DFT results

Within PBEsol, Rh2CuAl [P4mm] is found to have an elastic stiffness coefficient c13 of 194.7 GPa, an elastic stiffness coefficient c33 of 239.1 GPa, an elastic stiffness coefficient c44 of 145.8 GPa, a directionally averaged bare plasma frequency of 4.682 eV, an ab-plane unscreened plasma frequency of 5.329 eV and a c-axis Drude plasma frequency of 2.992 eV.